[EAM (force field)] TiTaWMo [Pmmm]: wavenumber of the lowest-lying optical phonon at the Brillouin zone centre (negative if imaginary) = 98.62 cm^-1
[PBEsol] NaSr2LaSe4 (sodium strontium lanthanum selenide) [P2/m], biaxially strained by -0.5% in the (001) plane: wavenumber of the lowest-lying optical phonon at the Brillouin zone centre (negative if imaginary) = 61.32 cm^-1, ε∞ (isotropic average) = 5.898, polarization-averaged long-wavelength refractive index = 2.429
[r2SCAN] CNVW3 [Imm2]: wavenumber of the lowest-lying optical phonon at the Brillouin zone centre (negative if imaginary) = 115.6 cm^-1
[r2SCAN] TaW5 intermetallic [Cmmm], ε = -3.6% along [001], all other strain components zero: wavenumber of the lowest-lying optical phonon at the Brillouin zone centre (negative if imaginary) = 155.5 cm^-1
[PET-OMAD-S (machine-learned potential)] orthorhombic CuO2Sr: wavenumber of the lowest-lying optical phonon at the Brillouin zone centre (negative if imaginary) = 84.50 cm^-1
[HSE06] Cd2Fe3Si [R-3m]: wavenumber of the lowest-lying optical phonon at the Brillouin zone centre (negative if imaginary) = 108.2 cm^-1
[GAM] ordered Li0.5K1.5S [P-4m2]: wavenumber of the lowest-lying optical phonon at the Brillouin zone centre (negative if imaginary) = -117.5 cm^-1
[rVV10] BiF2S2Sb [Pmn21]: wavenumber of the lowest-lying optical phonon at the Brillouin zone centre (negative if imaginary) = -76.81 cm^-1
[PBEsol] TaVCu6Zn4 [I4/mmm], at 5 GPa: wavenumber of the lowest-lying optical phonon at the Brillouin zone centre (negative if imaginary) = 91.38 cm^-1
[PET-OMat-S (machine-learned potential)] HfTiNi2Ge4 [P4mm], at 10 GPa: wavenumber of the lowest-lying optical phonon at the Brillouin zone centre (negative if imaginary) = 100.9 cm^-1
[PBEsol] Rb2CaCl2I2 [I4/mmm], +1% biaxial strain in the (001) plane: wavenumber of the lowest-lying optical phonon at the Brillouin zone centre (negative if imaginary) = 30.24 cm^-1, ε∞ (isotropic average) = 3.007, polarization-averaged long-wavelength refractive index = 1.734, birefringence Δn (ne − no) = 0.043
[PBEsol] AsCaISr [R3m]: wavenumber of the lowest-lying optical phonon at the Brillouin zone centre (negative if imaginary) = 60.25 cm^-1, ε∞ (isotropic average) = 6.415, average lattice thermal conductivity at 300 K = 1.595 W m-1 K-1, 300 K lattice thermal conductivity (LTC) transverse to the c axis = 1.861 W m-1 K-1, c-axis lattice thermal conductivity at 300 K = 1.064 W m-1 K-1, average lattice thermal conductivity of the isotopically pure crystal at 300 K = 1.600 W m-1 K-1
[r2SCAN] ordered Mg0.5Zn0.5SiSb1.5P0.5 [P1], ε = +1.6% along [001], all other strain components zero: wavenumber of the lowest-lying optical phonon at the Brillouin zone centre (negative if imaginary) = 64.63 cm^-1
[GFN1-xTB (tight binding)] wurtzite gallium arsenide: wavenumber of the lowest-lying optical phonon at the Brillouin zone centre (negative if imaginary) = 46.99 cm^-1
[MACE-MPA-0 (machine-learned potential)] NbRhGe [F-43m]: wavenumber of the lowest-lying optical phonon at the Brillouin zone centre (negative if imaginary) = 173.5 cm^-1
[optB86b-vdW] fluorine (F) [C2/m], at p = 1.5 GPa: wavenumber of the lowest-lying optical phonon at the Brillouin zone centre (negative if imaginary) = 76.90 cm^-1
[HSE06] YAu2As2 (yttrium gold arsenide) [P-3m1]: wavenumber of the lowest-lying optical phonon at the Brillouin zone centre (negative if imaginary) = 48.05 cm^-1
[PBEsol] Na2TiCrS4 [P2/m] (remark: doubtful): wavenumber of the lowest-lying optical phonon at the Brillouin zone centre (negative if imaginary) = 70.19 cm^-1
[PBEsol] ThSi2-type yttrium disilicide, biaxially strained by -1.5% in the (110) plane: wavenumber of the lowest-lying optical phonon at the Brillouin zone centre (negative if imaginary) = 107.9 cm^-1
[PBEsol] Be7MgS5Se3 [P3m1]: wavenumber of the lowest-lying optical phonon at the Brillouin zone centre (negative if imaginary) = 40.35 cm^-1, ε∞ (isotropic average) = 5.538, polarization-averaged long-wavelength refractive index = 2.353, birefringence Δn (ne − no) = 0.008
[HSE06] Ge2La2Se [R-3m], in the unit cell of La2Ge2Te: wavenumber of the lowest-lying optical phonon at the Brillouin zone centre (negative if imaginary) = 71.88 cm^-1
[HSEsol+SOC] Cs2GeP2 [Ibam], (100) in-plane biaxial strain of -3.6%, no out-of-plane cell relaxation: wavenumber of the lowest-lying optical phonon at the Brillouin zone centre (negative if imaginary) = 48.39 cm^-1
[SevenNet-0 (machine-learned potential)] ordered Sr0.5Ca0.5AuGa [P-3m1]: wavenumber of the lowest-lying optical phonon at the Brillouin zone centre (negative if imaginary) = 42.07 cm^-1
[r2SCAN] Mg2PbO4 [Fd-3m]: wavenumber of the lowest-lying optical phonon at the Brillouin zone centre (negative if imaginary) = 107.9 cm^-1